Relaxed structures from a DFT study of Se on S's site at the intrinsic stacking fault on (111) in ZnS (F-43m)

They can include metastable forms and reference structures, such as a clean host or a free molecule. Learned potentials proposed many of the starting structures, and made any amorphous part.

A guest at one site (S95SeZn96), relaxed in r2SCAN:
192
Lattice="11.4345 -6.6017 0 0 13.2034 0 0 0 24.9151" pbc="T T T"
S 5.714 -3.299 2.321
S 9.528 -3.301 2.32
S 0 0 2.32
S 3.812 0 2.32
S 7.623 0 2.324
S 1.907 3.3 2.32
S 5.721 3.302 2.32
S 9.53 3.3 2.32
S 0 6.597 2.32
S 3.812 6.601 2.324
S 7.623 6.602 2.32
S 1.906 9.901 2.32
Zn 7.62 -4.4 3.093
Zn 1.907 -1.101 3.095
Zn 5.717 -1.1 3.1
Zn 9.529 -1.102 3.1
Zn 0 2.201 3.095
Zn 3.815 2.202 3.093
Zn 7.625 2.201 3.1
Zn 1.907 5.5 3.1
Zn 5.719 5.502 3.1
Zn 9.529 5.501 3.095
Zn 0 8.798 3.093
Zn 3.811 8.802 3.1
S 7.616 -4.397 5.425
S 1.907 -1.101 5.428
S 5.716 -1.099 5.434
S 9.529 -1.103 5.435
S 0.001 2.201 5.428
S 3.819 2.204 5.425
S 7.626 2.201 5.434
S 1.907 5.499 5.435
S 5.72 5.503 5.434
S 9.529 5.501 5.428
S 0 8.793 5.425
S 3.81 8.803 5.435
Zn 9.521 -5.497 6.192
Zn 3.81 -2.2 6.212
Zn 7.621 -2.2 6.211
Zn 1.914 1.105 6.193
Zn 5.72 1.102 6.211
Zn 9.53 1.098 6.211
Zn 0 4.399 6.212
Zn 3.814 4.401 6.211
Zn 7.625 4.402 6.212
Zn 1.906 7.699 6.211
Zn 5.716 7.703 6.211
Zn 0 10.993 6.193
S 9.515 -5.494 8.522
S 3.809 -2.199 8.548
S 7.62 -2.201 8.544
S 1.92 1.108 8.523
S 5.72 1.103 8.544
S 9.531 1.097 8.544
S 0 4.398 8.548
S 3.815 4.401 8.545
S 7.626 4.402 8.547
S 1.905 7.699 8.544
S 5.716 7.704 8.545
S 0 10.987 8.522
Zn 0 0 9.236
Zn 5.715 -3.3 9.33
Zn 9.526 -3.301 9.328
Zn 3.813 0.002 9.327
Zn 7.623 0 9.325
Zn 1.909 3.3 9.327
Zn 5.72 3.302 9.33
Zn 9.531 3.298 9.327
Zn 0 6.598 9.33
Zn 3.812 6.601 9.325
Zn 7.622 6.604 9.328
Zn 1.905 9.9 9.328
S 5.713 -3.299 11.669
S 9.516 -3.281 11.667
Se 0 0 11.664
S 3.836 0.001 11.667
S 7.624 0 11.664
S 1.919 3.321 11.667
S 5.722 3.303 11.669
S 9.518 3.279 11.667
S 0.001 6.596 11.669
S 3.812 6.601 11.664
S 7.599 6.603 11.667
S 1.917 9.881 11.667
Zn 9.458 -5.461 12.482
Zn 3.808 -2.199 12.456
Zn 7.612 -2.191 12.455
Zn 1.977 1.141 12.482
Zn 5.732 1.105 12.455
Zn 9.527 1.085 12.455
Zn 0 4.396 12.456
Zn 3.824 4.41 12.455
Zn 7.627 4.403 12.456
Zn 1.909 7.687 12.455
Zn 5.703 7.707 12.455
Zn 0 10.92 12.482
S 9.517 -5.495 14.811
S 3.809 -2.199 14.794
S 7.62 -2.199 14.793
S 1.918 1.107 14.811
S 5.721 1.102 14.793
S 9.529 1.096 14.793
S 0 4.398 14.794
S 3.815 4.403 14.793
S 7.626 4.402 14.794
S 1.906 7.698 14.793
S 5.714 7.703 14.793
S 0 10.989 14.811
Zn 5.715 -3.3 15.572
Zn 9.526 -3.294 15.58
Zn 0 0 15.558
Zn 3.82 -0.001 15.58
Zn 7.623 0 15.574
Zn 1.91 3.308 15.58
Zn 5.72 3.302 15.572
Zn 9.525 3.294 15.58
Zn 0 6.599 15.572
Zn 3.812 6.601 15.574
Zn 7.615 6.601 15.58
Zn 1.911 9.896 15.58
S 5.718 -3.301 17.905
S 9.529 -3.298 17.911
S 0 0 17.898
S 3.815 -0.001 17.911
S 7.623 0 17.907
S 1.907 3.303 17.911
S 5.717 3.3 17.905
S 9.527 3.299 17.911
S 0 6.602 17.905
S 3.812 6.601 17.907
S 7.621 6.6 17.911
S 1.908 9.9 17.911
Zn 7.623 -4.401 18.684
Zn 1.905 -1.1 18.681
Zn 5.72 -1.102 18.686
Zn 9.53 -1.098 18.686
Zn 0 2.198 18.681
Zn 3.813 2.201 18.684
Zn 7.621 2.199 18.686
Zn 1.906 5.504 18.686
Zn 5.716 5.5 18.686
Zn 9.531 5.502 18.681
Zn 0 8.801 18.684
Zn 3.814 8.801 18.686
S 7.623 -4.401 21.018
S 1.905 -1.1 21.015
S 5.718 -1.101 21.018
S 9.529 -1.1 21.018
S 0 2.199 21.015
S 3.812 2.2 21.018
S 7.623 2.2 21.018
S 1.906 5.502 21.018
S 5.717 5.501 21.018
S 9.53 5.502 21.015
S 0 8.802 21.018
S 3.812 8.802 21.018
Zn 9.529 -5.502 21.792
Zn 3.811 -2.2 21.792
Zn 7.624 -2.201 21.795
Zn 1.906 1.1 21.792
Zn 5.717 1.1 21.795
Zn 9.529 1.1 21.795
Zn 0 4.4 21.792
Zn 3.812 4.401 21.795
Zn 7.624 4.401 21.792
Zn 1.906 7.702 21.795
Zn 5.718 7.701 21.795
Zn 0 11.003 21.792
S 9.529 -5.502 24.126
S 3.811 -2.2 24.125
S 7.623 -2.201 24.128
S 1.906 1.1 24.126
S 5.718 1.1 24.128
S 9.529 1.099 24.128
S 0 4.4 24.125
S 3.812 4.401 24.128
S 7.625 4.401 24.125
S 1.906 7.701 24.128
S 5.717 7.702 24.128
S 0 11.002 24.126
Zn 5.716 -3.3 24.902
Zn 9.529 -3.301 24.902
Zn 0 0 24.902
Zn 3.812 0 24.902
Zn 7.623 0 24.906
Zn 1.906 3.3 24.902
Zn 5.719 3.301 24.902
Zn 9.529 3.3 24.902
Zn 0 6.599 24.902
Zn 3.812 6.601 24.906
Zn 7.623 6.602 24.902
Zn 1.906 9.902 24.902

A guest at one site (S95SeZn96), relaxed in r2SCAN:
192
Lattice="11.4345 -6.6017 0 0 13.2034 0 0 0 24.9151" pbc="T T T"
S 5.717 -3.301 2.323
S 9.529 -3.301 2.325
S 0 0 2.324
S 3.812 0 2.324
S 7.623 0 2.323
S 1.906 3.301 2.324
S 5.717 3.301 2.325
S 9.529 3.301 2.323
S 0 6.601 2.323
S 3.812 6.601 2.323
S 7.623 6.602 2.323
S 1.906 9.903 2.325
Zn 7.623 -4.401 3.099
Zn 1.906 -1.1 3.1
Zn 5.718 -1.101 3.1
Zn 9.528 -1.1 3.099
Zn 0.001 2.2 3.1
Zn 3.811 2.2 3.1
Zn 7.624 2.201 3.099
Zn 1.906 5.502 3.1
Zn 5.718 5.502 3.099
Zn 9.529 5.501 3.1
Zn 0 8.801 3.099
Zn 3.812 8.801 3.099
S 7.622 -4.4 5.433
S 1.906 -1.101 5.433
S 5.717 -1.1 5.433
S 9.527 -1.1 5.433
S 0 2.201 5.433
S 3.812 2.201 5.433
S 7.625 2.202 5.433
S 1.906 5.501 5.433
S 5.719 5.502 5.433
S 9.529 5.501 5.433
S 0 8.8 5.433
S 3.812 8.8 5.433
Zn 9.527 -5.5 6.207
Zn 7.623 -2.2 6.211
Zn 11.433 -2.2 6.207
Zn 1.906 1.1 6.21
Zn 5.719 1.101 6.207
Zn 9.529 1.1 6.211
Zn 3.814 4.402 6.207
Zn 7.624 4.401 6.211
Zn 1.906 7.701 6.211
Zn 5.718 7.702 6.211
Zn 0 11.001 6.207
Zn 3.812 11.001 6.207
S 9.524 -5.499 8.54
S 7.624 -2.201 8.545
S 11.431 -2.198 8.539
S 1.906 1.1 8.543
S 5.722 1.102 8.54
S 9.529 1.1 8.545
S 3.816 4.404 8.54
S 7.623 4.401 8.545
S 1.906 7.702 8.545
S 5.718 7.702 8.545
S 0 10.998 8.54
S 3.812 10.998 8.54
Zn 5.719 -3.301 9.327
Zn 9.53 -3.301 9.328
Zn 3.819 -0.004 9.31
Zn 7.624 -0.001 9.327
Zn 1.906 3.309 9.31
Zn 5.717 3.301 9.328
Zn 9.528 3.3 9.327
Zn 0 6.603 9.327
Zn 3.812 6.603 9.327
Zn 7.622 6.601 9.327
Zn 11.428 6.598 9.31
Zn 1.906 9.903 9.328
S 3.825 -0.008 11.644
S 1.906 3.316 11.644
S 11.422 6.594 11.644
S 5.72 -3.302 11.665
S 9.532 -3.302 11.667
S 7.625 -0.002 11.665
S 5.715 3.299 11.667
S 9.526 3.3 11.665
S 0.001 6.604 11.665
S 3.811 6.604 11.665
S 7.622 6.6 11.665
S 1.906 9.906 11.667
Zn 3.815 -2.2 12.449
Zn 1.906 1.1 12.362
Zn 5.719 1.098 12.449
Zn 9.529 1.1 12.448
Zn 0.002 4.403 12.449
Zn 3.81 4.404 12.449
Zn 11.432 4.401 12.449
Zn 5.718 7.702 12.448
Zn 9.528 7.699 12.449
Zn 7.625 -2.202 12.45
Zn 7.621 4.4 12.45
Zn 1.906 7.704 12.45
S 7.628 -2.203 14.788
S 11.424 -2.179 14.788
Se 1.906 1.1 14.79
S 5.741 1.099 14.788
S 9.529 1.1 14.786
S 3.822 4.423 14.788
S 7.619 4.399 14.788
S 11.421 4.381 14.788
S 1.906 7.707 14.788
S 5.718 7.702 14.786
S 9.505 7.7 14.788
S 3.825 10.983 14.788
Zn 9.533 -3.303 15.569
Zn 3.883 -0.041 15.601
Zn 7.637 -0.006 15.571
Zn 11.433 0.015 15.571
Zn 5.714 3.299 15.57
Zn 9.517 3.292 15.571
Zn 1.906 3.384 15.601
Zn 3.813 6.617 15.571
Zn 7.609 6.595 15.571
Zn 11.363 6.56 15.601
Zn 1.906 9.907 15.57
Zn 5.73 9.894 15.571
S 5.722 -3.302 17.905
S 9.53 -3.302 17.903
S 3.824 -0.007 17.927
S 7.627 -0.003 17.905
S 1.906 3.315 17.927
S 5.716 3.3 17.903
S 9.524 3.299 17.905
S 0.001 6.606 17.905
S 3.811 6.606 17.905
S 7.62 6.599 17.905
S 11.422 6.594 17.927
S 1.906 9.904 17.903
Zn 1.906 -1.102 18.684
Zn 5.729 -1.107 18.697
Zn 9.533 -1.101 18.682
Zn -0.001 2.201 18.684
Zn 3.813 2.201 18.684
Zn 7.621 2.197 18.682
Zn 11.433 2.204 18.682
Zn 1.906 5.515 18.697
Zn 5.713 5.501 18.682
Zn 9.517 5.495 18.697
Zn 3.813 8.806 18.682
Zn 7.626 8.799 18.682
S 7.625 -4.402 21.016
S 1.906 -1.101 21.019
S 5.722 -1.103 21.027
S 9.531 -1.101 21.016
S 0 2.201 21.019
S 3.812 2.201 21.019
S 7.622 2.199 21.016
S 1.906 5.507 21.027
S 5.716 5.501 21.016
S 9.524 5.499 21.027
S 0 8.804 21.016
S 3.812 8.804 21.016
Zn 9.529 -5.502 21.796
Zn 3.812 -2.2 21.796
Zn 7.628 -2.203 21.798
Zn 1.906 1.1 21.795
Zn 5.717 1.1 21.796
Zn 9.529 1.1 21.793
Zn 0.001 4.401 21.796
Zn 3.811 4.401 21.796
Zn 7.618 4.398 21.798
Zn 1.906 7.708 21.798
Zn 5.718 7.702 21.793
Zn 0 11.003 21.796
S 9.529 -5.501 24.129
S 3.812 -2.201 24.13
S 7.625 -2.202 24.13
S 1.906 1.1 24.129
S 5.717 1.1 24.13
S 9.529 1.1 24.127
S 0 4.401 24.129
S 3.812 4.401 24.13
S 7.621 4.4 24.13
S 1.906 7.704 24.13
S 5.718 7.702 24.127
S 0 11.003 24.13
Zn 5.718 -3.301 24.904
Zn 9.53 -3.302 24.907
Zn 0 0 24.906
Zn 3.812 0 24.906
Zn 7.624 0 24.904
Zn 1.906 3.301 24.906
Zn 5.716 3.3 24.907
Zn 9.529 3.3 24.904
Zn 0 6.602 24.904
Zn 3.812 6.602 24.904
Zn 7.623 6.602 24.904
Zn 1.906 9.904 24.907

A guest at one site (S95SeZn96), relaxed in r2SCAN:
192
Lattice="11.4345 -6.6017 0 0 13.2034 0 0 0 24.9151" pbc="T T T"
S 5.716 -3.3 2.322
S 9.522 -3.297 2.313
S 0 0 2.317
S 3.812 0 2.317
S 7.622 0.002 2.322
S 1.906 3.301 2.317
S 5.725 3.305 2.313
S 9.531 3.302 2.322
S 0 6.6 2.322
S 3.812 6.6 2.322
S 7.625 6.603 2.322
S 1.906 9.894 2.313
Zn 7.622 -4.4 3.099
Zn 11.427 -4.396 3.082
Zn 5.716 -1.099 3.1
Zn 9.527 -1.099 3.099
Zn 3.82 2.205 3.082
Zn 7.625 2.202 3.099
Zn 1.906 5.5 3.1
Zn 5.72 5.502 3.099
Zn 9.53 5.502 3.1
Zn 0.001 8.8 3.099
Zn 3.811 8.8 3.099
Zn 1.906 12.094 3.082
S 7.622 -4.399 5.433
S 11.421 -4.393 5.412
S 5.717 -1.1 5.435
S 9.527 -1.1 5.433
S 3.826 2.209 5.412
S 7.625 2.202 5.433
S 1.906 5.502 5.435
S 5.719 5.502 5.433
S 9.529 5.502 5.435
S 0.001 8.801 5.433
S 3.811 8.801 5.433
S 1.906 12.087 5.412
Zn 1.906 1.101 6.12
Zn 9.528 -5.502 6.211
Zn 3.813 -2.201 6.211
Zn 7.623 -2.2 6.214
Zn 5.719 1.1 6.211
Zn 9.529 1.101 6.209
Zn 0 4.403 6.211
Zn 3.812 4.403 6.211
Zn 7.623 4.401 6.214
Zn 1.906 7.702 6.214
Zn 5.718 7.702 6.209
Zn -0.001 11.002 6.211
S 7.626 -2.202 8.549
S 11.422 -2.18 8.547
Se 1.906 1.101 8.543
S 5.742 1.101 8.547
S 9.529 1.1 8.543
S 3.825 4.422 8.547
S 7.62 4.4 8.549
S 11.423 4.38 8.547
S 1.906 7.706 8.549
S 5.718 7.702 8.543
S 9.505 7.703 8.547
S 3.823 10.982 8.547
Zn 9.531 -3.302 9.336
Zn 7.637 -0.004 9.333
Zn 11.432 0.014 9.333
Zn 5.716 3.3 9.336
Zn 9.519 3.291 9.333
Zn 3.815 6.616 9.333
Zn 7.61 6.598 9.333
Zn 1.906 9.905 9.336
Zn 5.728 9.893 9.333
Zn 3.883 -0.041 9.359
Zn 1.906 3.384 9.359
Zn 11.364 6.561 9.358
S 5.72 -3.303 11.671
S 9.531 -3.302 11.673
S 3.824 -0.007 11.689
S 7.626 -0.001 11.671
S 1.906 3.315 11.689
S 5.716 3.3 11.673
S 9.526 3.299 11.671
S 0 6.605 11.671
S 3.812 6.605 11.671
S 7.62 6.6 11.671
S 11.422 6.595 11.689
S 1.906 9.905 11.673
Zn 1.906 1.1 12.44
Zn 7.625 -2.201 12.456
Zn 11.43 -2.194 12.464
Zn 5.725 1.101 12.464
Zn 9.529 1.101 12.457
Zn 3.816 4.408 12.464
Zn 7.622 4.4 12.456
Zn 11.432 4.394 12.464
Zn 1.906 7.704 12.456
Zn 5.717 7.702 12.457
Zn 9.521 7.703 12.464
Zn 3.815 10.996 12.464
S 9.526 -5.5 14.798
S 7.623 -2.2 14.793
S 11.432 -2.199 14.798
S 1.906 1.1 14.784
S 5.72 1.102 14.799
S 9.529 1.1 14.794
S 3.814 4.403 14.799
S 7.624 4.402 14.793
S 1.906 7.701 14.793
S 5.717 7.702 14.794
S 0 11 14.799
S 3.812 11 14.799
Zn 5.719 -3.302 15.574
Zn 9.527 -3.299 15.575
Zn 0.002 0.001 15.568
Zn 3.81 0.001 15.568
Zn 7.625 0 15.574
Zn 1.906 3.299 15.568
Zn 5.72 3.302 15.575
Zn 9.528 3.3 15.574
Zn 0 6.603 15.574
Zn 3.812 6.603 15.574
Zn 7.622 6.601 15.574
Zn 1.906 9.9 15.575
S 5.718 -3.301 17.906
S 9.528 -3.3 17.907
S 0.001 0.001 17.902
S 3.811 0.001 17.902
S 7.624 0 17.906
S 1.906 3.3 17.902
S 5.718 3.301 17.907
S 9.529 3.301 17.906
S 0 6.602 17.906
S 3.812 6.602 17.906
S 7.623 6.602 17.906
S 1.906 9.902 17.907
Zn 7.623 -4.401 18.683
Zn 1.906 -1.1 18.68
Zn 5.716 -1.1 18.68
Zn 9.529 -1.1 18.683
Zn 0.001 2.2 18.68
Zn 3.811 2.2 18.68
Zn 7.623 2.2 18.683
Zn 1.906 5.5 18.68
Zn 5.717 5.502 18.683
Zn 9.53 5.502 18.68
Zn 0 8.802 18.683
Zn 3.812 8.802 18.683
S 7.623 -4.401 21.016
S 1.906 -1.1 21.014
S 5.716 -1.1 21.013
S 9.528 -1.1 21.016
S 0 2.201 21.014
S 3.812 2.201 21.014
S 7.624 2.201 21.016
S 1.906 5.5 21.013
S 5.718 5.502 21.016
S 9.53 5.502 21.013
S 0 8.802 21.016
S 3.812 8.802 21.016
Zn 9.529 -5.501 21.79
Zn 3.811 -2.2 21.79
Zn 7.621 -2.199 21.79
Zn 1.906 1.1 21.79
Zn 5.717 1.101 21.79
Zn 9.529 1.1 21.794
Zn 0 4.401 21.79
Zn 3.812 4.401 21.79
Zn 7.625 4.402 21.79
Zn 1.906 7.7 21.79
Zn 5.717 7.702 21.794
Zn 0 11.003 21.79
S 9.529 -5.501 24.124
S 3.811 -2.201 24.124
S 7.62 -2.199 24.124
S 1.906 1.1 24.124
S 5.718 1.101 24.124
S 9.529 1.1 24.127
S 0 4.401 24.124
S 3.812 4.401 24.124
S 7.626 4.403 24.124
S 1.906 7.698 24.123
S 5.717 7.702 24.127
S 0.001 11.002 24.124
Zn 5.716 -3.3 24.903
Zn 9.526 -3.299 24.896
Zn 0 0 24.899
Zn 3.812 0 24.899
Zn 7.622 0.001 24.903
Zn 1.906 3.302 24.899
Zn 5.721 3.303 24.896
Zn 9.53 3.301 24.903
Zn 0 6.601 24.903
Zn 3.812 6.601 24.903
Zn 7.624 6.603 24.903
Zn 1.906 9.899 24.896

A guest at one site (S95SeZn96), relaxed in r2SCAN:
192
Lattice="11.4345 -6.6017 0 0 13.2034 0 0 0 24.9151" pbc="T T T"
S 5.72 -3.302 2.328
S 9.529 -3.301 2.327
S 0.001 0 2.326
S 3.812 0 2.327
S 7.624 0 2.324
S 1.906 3.3 2.327
S 5.716 3.3 2.328
S 9.529 3.301 2.327
S 0.001 6.604 2.328
S 3.812 6.601 2.324
S 7.624 6.601 2.327
S 1.906 9.902 2.327
Zn 7.625 -4.402 3.105
Zn 1.906 -1.1 3.103
Zn 5.718 -1.101 3.102
Zn 9.529 -1.1 3.102
Zn 0.001 2.2 3.103
Zn 3.811 2.2 3.105
Zn 7.623 2.2 3.102
Zn 1.907 5.502 3.102
Zn 5.717 5.501 3.102
Zn 9.53 5.501 3.103
Zn 0.001 8.803 3.105
Zn 3.812 8.802 3.102
S 7.624 -4.401 5.438
S 1.906 -1.1 5.436
S 5.718 -1.1 5.435
S 9.529 -1.101 5.435
S 0.001 2.2 5.436
S 3.812 2.2 5.438
S 7.624 2.2 5.435
S 1.907 5.501 5.435
S 5.718 5.502 5.435
S 9.529 5.501 5.436
S 0.001 8.802 5.438
S 3.812 8.802 5.435
Zn 9.53 -5.502 6.213
Zn 3.813 -2.201 6.211
Zn 7.623 -2.2 6.212
Zn 1.906 1.1 6.213
Zn 5.718 1.1 6.212
Zn 9.529 1.099 6.212
Zn 0.001 4.401 6.211
Zn 3.813 4.401 6.212
Zn 7.623 4.401 6.211
Zn 1.907 7.701 6.212
Zn 5.717 7.702 6.212
Zn 0.001 11.003 6.213
S 9.529 -5.501 8.546
S 3.813 -2.201 8.544
S 7.623 -2.2 8.545
S 1.907 1.1 8.546
S 5.719 1.101 8.545
S 9.529 1.099 8.545
S 0.001 4.402 8.543
S 3.813 4.402 8.545
S 7.623 4.4 8.544
S 1.906 7.7 8.545
S 5.717 7.702 8.545
S 0.001 11.002 8.546
Zn 5.718 -3.301 9.328
Zn 9.529 -3.299 9.324
Zn 0.001 0 9.328
Zn 3.814 -0.001 9.324
Zn 7.624 0 9.328
Zn 1.907 3.303 9.324
Zn 5.718 3.301 9.328
Zn 9.528 3.3 9.324
Zn 0.001 6.602 9.328
Zn 3.812 6.602 9.328
Zn 7.622 6.601 9.324
Zn 1.908 9.901 9.324
S 5.718 -3.301 11.666
S 9.529 -3.296 11.66
S 0.001 0 11.665
S 3.817 -0.002 11.66
S 7.624 0 11.666
S 1.907 3.306 11.66
S 5.718 3.3 11.666
S 9.525 3.298 11.661
S 0.001 6.602 11.666
S 3.812 6.602 11.666
S 7.619 6.599 11.66
S 1.911 9.9 11.66
Zn 9.522 -5.497 12.434
Zn 3.813 -2.201 12.449
Zn 7.623 -2.2 12.449
Zn 1.914 1.104 12.434
Zn 5.719 1.1 12.45
Zn 9.529 1.1 12.45
Zn 0.001 4.402 12.449
Zn 3.813 4.401 12.449
Zn 7.623 4.401 12.449
Zn 1.906 7.701 12.449
Zn 5.717 7.702 12.45
Zn 0.001 10.994 12.434
S 9.515 -5.493 14.768
S 3.813 -2.201 14.787
S 7.623 -2.2 14.787
S 1.92 1.108 14.768
S 5.719 1.101 14.787
S 9.529 1.099 14.787
S 0.001 4.401 14.787
S 3.813 4.402 14.787
S 7.623 4.401 14.787
S 1.906 7.701 14.787
S 5.717 7.702 14.787
S 0.001 10.987 14.768
Zn 0.001 0 15.478
Zn 5.719 -3.301 15.567
Zn 9.53 -3.299 15.567
Zn 3.813 -0.002 15.567
Zn 7.624 0 15.565
Zn 1.906 3.303 15.567
Zn 5.717 3.3 15.568
Zn 9.528 3.3 15.567
Zn 0.001 6.602 15.567
Zn 3.812 6.601 15.565
Zn 7.622 6.6 15.567
Zn 1.908 9.902 15.567
S 5.721 -3.303 17.902
S 9.518 -3.28 17.902
Se 0.001 0 17.902
S 3.836 0 17.902
S 7.624 0 17.899
S 1.918 3.322 17.902
S 5.714 3.299 17.902
S 9.517 3.28 17.902
S 0.001 6.605 17.902
S 3.812 6.602 17.899
S 7.6 6.601 17.902
S 1.918 9.882 17.902
Zn 7.626 -4.403 18.683
Zn 1.978 -1.142 18.712
Zn 5.732 -1.106 18.683
Zn 9.527 -1.086 18.683
Zn 3.81 2.199 18.683
Zn 7.612 2.191 18.683
Zn 0.001 2.283 18.712
Zn 1.909 5.516 18.683
Zn 5.704 5.496 18.683
Zn 9.458 5.46 18.712
Zn 0.001 8.805 18.683
Zn 3.824 8.793 18.683
S 7.625 -4.402 21.016
S 1.919 -1.108 21.039
S 5.721 -1.104 21.018
S 9.53 -1.096 21.018
S 0.001 2.215 21.039
S 3.811 2.2 21.016
S 7.619 2.199 21.018
S 1.906 5.506 21.018
S 5.714 5.498 21.018
S 9.517 5.494 21.039
S 0.001 8.803 21.016
S 3.816 8.801 21.018
Zn 9.528 -5.501 21.796
Zn 3.823 -2.207 21.809
Zn 7.628 -2.201 21.795
Zn 1.907 1.101 21.796
Zn 5.715 1.097 21.795
Zn 9.528 1.104 21.795
Zn 0.001 4.414 21.809
Zn 3.808 4.4 21.795
Zn 7.612 4.394 21.809
Zn 1.908 7.705 21.795
Zn 5.72 7.699 21.795
Zn 0.001 11.001 21.796
S 9.529 -5.502 24.131
S 3.817 -2.204 24.139
S 7.625 -2.201 24.129
S 1.906 1.1 24.131
S 5.716 1.099 24.129
S 9.529 1.102 24.129
S 0.001 4.406 24.139
S 3.81 4.4 24.129
S 7.619 4.398 24.139
S 1.907 7.704 24.129
S 5.719 7.7 24.129
S 0.001 11.002 24.131
Zn 5.723 -3.304 24.91
Zn 9.53 -3.301 24.909
Zn 0.001 0 24.907
Zn 3.812 -0.001 24.909
Zn 7.624 0 24.905
Zn 1.906 3.3 24.909
Zn 5.713 3.298 24.91
Zn 9.529 3.301 24.909
Zn 0.001 6.607 24.91
Zn 3.812 6.601 24.905
Zn 7.624 6.601 24.909
Zn 1.906 9.903 24.909

A guest at one site (S95SeZn96), relaxed in r2SCAN:
192
Lattice="11.4345 -6.6017 0 0 13.2034 0 0 0 24.9151" pbc="T T T"
S 5.721 -3.302 2.323
S 9.517 -3.28 2.323
Se 0 0.001 2.322
S 3.835 0.001 2.323
S 7.623 0.001 2.32
S 1.918 3.322 2.322
S 5.714 3.3 2.323
S 9.517 3.281 2.323
S 0 6.606 2.323
S 3.811 6.603 2.32
S 7.599 6.603 2.323
S 1.918 9.883 2.323
Zn 7.625 -4.402 3.104
Zn 1.977 -1.141 3.132
Zn 5.731 -1.105 3.104
Zn 9.526 -1.085 3.104
Zn 3.809 2.2 3.104
Zn 7.612 2.192 3.104
Zn 0 2.283 3.132
Zn 1.908 5.517 3.104
Zn 5.704 5.497 3.104
Zn 9.458 5.461 3.132
Zn 0 8.806 3.104
Zn 3.823 8.794 3.104
S 7.624 -4.401 5.438
S 5.721 -1.102 5.439
S 9.53 -1.095 5.439
S 3.811 2.201 5.438
S 7.619 2.2 5.439
S 1.905 5.507 5.439
S 5.714 5.5 5.439
S 0 8.804 5.438
S 3.816 8.802 5.439
S 1.919 -1.107 5.459
S 0 2.216 5.459
S 9.517 5.495 5.459
Zn 9.528 -5.5 6.217
Zn 3.823 -2.206 6.23
Zn 7.627 -2.2 6.216
Zn 1.907 1.102 6.217
Zn 5.715 1.098 6.216
Zn 9.527 1.104 6.216
Zn 0 4.415 6.23
Zn 3.808 4.402 6.216
Zn 7.612 4.396 6.23
Zn 1.908 7.706 6.216
Zn 5.72 7.7 6.216
Zn 0 11.002 6.217
S 9.529 -5.5 8.552
S 3.816 -2.202 8.56
S 7.625 -2.2 8.55
S 1.906 1.101 8.552
S 5.716 1.1 8.55
S 9.528 1.103 8.55
S 0 4.407 8.56
S 3.81 4.402 8.55
S 7.619 4.399 8.56
S 1.906 7.705 8.55
S 5.719 7.702 8.55
S 0 11.004 8.552
Zn 5.722 -3.303 9.336
Zn 9.529 -3.3 9.334
Zn 0 0.001 9.333
Zn 3.811 0.001 9.334
Zn 7.623 0.001 9.332
Zn 1.906 3.302 9.334
Zn 5.713 3.299 9.336
Zn 9.529 3.302 9.334
Zn 0 6.608 9.336
Zn 3.812 6.603 9.332
Zn 7.624 6.603 9.334
Zn 1.906 9.904 9.334
S 5.719 -3.301 11.672
S 9.529 -3.3 11.671
S 0 0.001 11.67
S 3.812 0.001 11.671
S 7.623 0.001 11.669
S 1.906 3.302 11.671
S 5.716 3.301 11.672
S 9.529 3.302 11.671
S 0 6.605 11.672
S 3.812 6.603 11.669
S 7.623 6.603 11.671
S 1.906 9.904 11.671
Zn 9.529 -5.5 12.453
Zn 3.812 -2.2 12.452
Zn 7.624 -2.199 12.454
Zn 1.906 1.101 12.453
Zn 5.717 1.101 12.454
Zn 9.528 1.102 12.454
Zn 0 4.403 12.452
Zn 3.811 4.403 12.454
Zn 7.623 4.402 12.452
Zn 1.907 7.703 12.454
Zn 5.717 7.702 12.454
Zn 0 11.004 12.453
S 9.529 -5.5 14.79
S 3.811 -2.199 14.788
S 7.623 -2.199 14.79
S 1.906 1.102 14.79
S 5.718 1.102 14.79
S 9.528 1.101 14.79
S 0 4.402 14.788
S 3.812 4.403 14.79
S 7.623 4.403 14.788
S 1.906 7.703 14.79
S 5.717 7.703 14.79
S 0 11.004 14.79
Zn 5.716 -3.299 15.566
Zn 9.529 -3.299 15.567
Zn 0 0.001 15.567
Zn 3.812 0.001 15.567
Zn 7.623 0.001 15.569
Zn 1.906 3.302 15.567
Zn 5.718 3.303 15.566
Zn 9.528 3.302 15.567
Zn 0 6.602 15.566
Zn 3.811 6.603 15.569
Zn 7.623 6.603 15.567
Zn 1.906 9.904 15.567
S 5.714 -3.298 17.899
S 9.528 -3.299 17.899
S 0 0.001 17.9
S 3.812 0.002 17.899
S 7.623 0.001 17.902
S 1.906 3.302 17.899
S 5.72 3.304 17.899
S 9.529 3.301 17.899
S 0 6.6 17.899
S 3.811 6.603 17.902
S 7.622 6.603 17.899
S 1.905 9.903 17.899
Zn 7.62 -4.398 18.672
Zn 1.906 -1.099 18.674
Zn 5.716 -1.098 18.679
Zn 9.528 -1.1 18.679
Zn 0 2.203 18.675
Zn 3.814 2.204 18.672
Zn 7.624 2.202 18.679
Zn 1.906 5.502 18.679
Zn 5.718 5.503 18.679
Zn 9.528 5.502 18.675
Zn 0 8.8 18.672
Zn 3.81 8.804 18.679
S 7.616 -4.396 21.004
S 1.906 -1.099 21.008
S 5.716 -1.098 21.012
S 9.528 -1.101 21.013
S 0 2.202 21.008
S 3.818 2.206 21.004
S 7.624 2.202 21.013
S 1.906 5.501 21.012
S 5.718 5.504 21.013
S 9.528 5.502 21.008
S 0 8.796 21.004
S 3.81 8.804 21.012
Zn 9.521 -5.496 21.773
Zn 3.81 -2.199 21.789
Zn 7.621 -2.199 21.79
Zn 1.913 1.106 21.773
Zn 5.719 1.103 21.79
Zn 9.529 1.1 21.79
Zn 0 4.401 21.79
Zn 3.813 4.403 21.79
Zn 7.624 4.403 21.79
Zn 1.905 7.701 21.789
Zn 5.716 7.704 21.79
Zn 0 10.995 21.772
S 9.515 -5.493 24.104
S 3.812 -2.2 24.125
S 7.622 -2.199 24.124
S 1.919 1.109 24.103
S 5.718 1.102 24.124
S 9.529 1.1 24.124
S 0 4.402 24.125
S 3.813 4.402 24.124
S 7.623 4.402 24.125
S 1.905 7.702 24.123
S 5.716 7.704 24.124
S 0 10.988 24.103
Zn 0 0.001 24.813
Zn 5.718 -3.3 24.904
Zn 9.529 -3.298 24.902
Zn 3.813 0 24.902
Zn 7.623 0.001 24.9
Zn 1.905 3.303 24.902
Zn 5.717 3.302 24.904
Zn 9.527 3.301 24.902
Zn 0 6.603 24.904
Zn 3.811 6.603 24.9
Zn 7.622 6.601 24.902
Zn 1.907 9.903 24.902
